TaPt2Pd (Pmmn), +1.6% biaxial strain in the (001) plane by vdW-DF-C09 => electronic density of states near the Fermi level (within about 0.2 eV) 0.458 states/eV per atom
FePt$_{2}$ (I4$_{1}$/amd, No. 141), moments aligned ferromagnetically by HSE => theoretical E$_{gap}$ 0.00 eV
Be$_{2}$Si$_{2}$NAs$_{3}$ (C2, No. 5) by HSE => E$_{form}$ -0.38 eV/atom
PbSn$_{2}$ZnTe$_{4}$ (P4mm, No. 99), at 6 GPa by r²SCAN => volume 27.8 Å^3/atom
delafossite YCuO$_{2}$ (R$\bar{3}$m, No. 166) by PET-OMAD-S+D3(BJ) (machine-learned potential) => volume 14.8 Å^3/atom
Hf$_{3}$Ir$_{2}$PdGaAl$_{2}$ (Amm2, No. 38) by r²SCAN => R at 589 nm 53.52 %, imaginary refractive index (589 nm) 3.122, real part of the complex refractive index at 193 nm 1.626, imaginary refractive index (193 nm) 2.534
Ga$_{4}$NAsSb$_{2}$ (P3m1, No. 156) by vdW-DF2 => electronic density of states near the Fermi level (within about 0.2 eV) 0.205 states/eV per atom
In$_{2}$GaPBi$_{2}$ (I$\bar{4}$m2, No. 119), lattice parameters set to In$_{2}$GaPSb$_{2}$ values by r²SCAN => shear modulus (VRH average) 23.86 GPa, Young's modulus (Voigt–Reuss–Hill average) 63.24 GPa, C11 97.15 GPa, C12 33.88 GPa, C13 49.51 GPa, C33 81.85 GPa
HfPt$_{2}$Se$_{5}$Te (P3m1, No. 156) by rVV10 => volume 24.1 Å^3/atom
BaCaTi$_{2}$O$_{6}$ (Pmm2, No. 25), +2.4% (100) biaxial strain, out-of-plane dimension fixed by PBE0+SOC => theoretical direct gap E$_{g}$,dir 5.102 eV
Pd$_{2}$Pt$_{7}$AuAg (Cm, No. 8), +1% (010) biaxial strain, out-of-plane dimension fixed by GGA-PBEsol => theoretical E$_{gap}$ 0.00 eV
Cu$_{3}$Pt$_{2}$Ni (P3m1, No. 156) by r²SCAN => magnetic moment 0.17 μB per atom
BaCoZnAl (R3m, No. 160), +4.5% (11$\bar{2}$0) biaxial strain, out-of-plane dimension fixed by r²SCAN (remark: doubtful) => strain energy per atom 33.90 meV/atom
CS2 (Pbcn) by evGW0@r2SCAN => theoretical E$_{gap}$ 6.39 eV
AuCd2InSe4 (I-42m) by HSE => theoretical E$_{gap}$ 0.62 eV
Ca$_{5}$PdAg$_{4}$ (P4/mmm, No. 123), [100] axis strained uniaxially by +0.5% by r²SCAN => electronic density of states near the Fermi level (within about 0.2 eV) 0.572 states/eV per atom, strain energy per atom 0.125 meV/atom, uniaxial stress (+ tensile, − compressive) 0.200 GPa